First-principles data

Task: estimate the r²SCAN result for CaPaF6 in Fm-3m.
Answer: bulk modulus 56 GPa

Q: What does r²SCAN give for FeCo6 in C2/m?
A: The bulk modulus is 204 GPa.

Q: What does r2SCAN+rVV10 give for monoclinic S$_{7}$Tm$_{5}$ in C2/m, No. 12?
A: The bulk modulus is 92 GPa.

Q: What does r²SCAN give for orthorhombic Cu$_{2}$In$_{11}$La$_{5}$Ni$_{4}$ in Cmmm, No. 65?
A: The bulk modulus is 76 GPa.